Computed values

| crystal | system | method | remark | result |
|---|---|---|---|---|
| amorphous InGaO_x (In/Ga = 1/5) | O atom (neighbours Ga at 1.79 Å (which has 3 O), Ga at 1.84 Å (5 O), Ga at 2.22 Å (5 O); 4.27 Å from the defect) at an O vacancy holding one H (charge 0; as H on metal; the missing O was bonded to 4 Ga; nearest metals Ga at 1.9 Å, Ga at 2.1 Å, Ga at 2.5 Å, Ga at 2.5 Å and Ga at 2.6 Å) | r2SCAN meta-GGA | a learned potential made the glass; it may ionize in a larger cell; this form is never the stable one in HSE06 | N_s↑ − N_s↓ in the atom's PAW sphere 0.008 electrons; l = 1 projected spin population in the atom's PAW augmentation sphere 0.044 electrons |
| amorphous InZnO_x (In/Zn = 5/1) | In atom (neighbours O at 2.10, 2.16, 2.19 and 2.20 Å; nearest metal In at 3.16 Å; 1.99 Å from the defect) with the most spin in its sphere at an O vacancy with one H 2.6 Å away (charge 0; as H on metal; the missing O was bonded to 3 In; the metals nearest to the vacant site are In at 2.0 Å, In at 2.1 Å, In at 2.3 Å, Zn at 3.3 Å and Zn at 3.3 Å) | r2SCAN meta-GGA | a learned potential made the glass; it may ionize in a larger cell; this form is never the stable one in HSE06 | N_s↑ − N_s↓ in the atom's PAW sphere 0.108 electrons; l = 1 projected spin population in the atom's PAW augmentation sphere 0.067 electrons; l = 2 spin population in the atom's PAW augmentation sphere 0.003 electrons |
| amorphous InZnO_x (In/Zn = 2/1) | O atom (neighbours In at 2.14 Å (which has 5 O), In at 2.23 Å (6 O), In at 2.30 Å (6 O), In at 2.33 Å (4 O); 2.84 Å from the defect) at an O vacancy with one H 3.3 Å away (charge 0; as H on metal; the missing O was bonded to 1 In and 2 Zn; the metals nearest to the vacant site are In at 2.0 Å, In at 2.0 Å, In at 2.6 Å, In at 2.7 Å and In at 3.8 Å) | r2SCAN meta-GGA | a learned potential made the glass; it may ionize in a larger cell; this form is never the stable one in HSE06 | N_s↑ − N_s↓ in the atom's PAW sphere 0.006 electrons; l = 1 projected spin population in the atom's PAW augmentation sphere 0.046 electrons |
| amorphous Ga2O3 | Ga atom (neighbours O at 1.86, 1.87, 1.88 and 1.98 Å; H at 1.97 Å; nearest metal Ga at 2.91 Å; 1.97 Å from the defect) at an O vacancy holding one H (charge 0; as H on metal; the missing O was bonded to 3 Ga; nearest metals Ga at 1.5 Å, Ga at 1.7 Å, Ga at 2.7 Å, Ga at 2.8 Å and Ga at 3.4 Å) | r2SCAN meta-GGA | a learned potential made the glass; this form is never the stable one in HSE06 | N_s↑ − N_s↓ in the atom's PAW sphere 0.011 electrons; l = 1 projected spin population in the atom's PAW augmentation sphere 0.012 electrons; l = 2 spin population in the atom's PAW augmentation sphere 0.007 electrons |